We ran ωB97M-V//ωB97X-D3(BJ) on the gas-phase DEA reaction HfOBr2 + e⁻ → HfBr2 + O⁻ (remark: not checked against measurements; spin-contaminated) and found that its 0 K thermochemical threshold energy is 5.69 eV.

We ran ωB97M-V//ωB97X-D3(BJ) on the gas-phase EI fragmentation pathway In(CF3)3 + e⁻ → [In(CF3)2]⁺ + CF3 + 2e⁻ (remark: not checked against measurements) and found that its 0 K thermochemical threshold energy is 10.18 eV.

When the gas-phase ion-pair formation e⁻ + MgCpBr → MgBr⁺ + Cp⁻ + e⁻ is calculated with CCSD(T)//ωB97X-D3(BJ) (remark: not checked against measurements), the 0 K thermochemical threshold energy is 9.45 eV.

We ran r²SCAN-D4//ωB97X-D3(BJ) on the fragmentation of gaseous SnF(NH2) into SnF and NH2⁻ upon electron capture (remark: not checked against measurements) and found that its 0 K thermochemical threshold energy is 2.71 eV.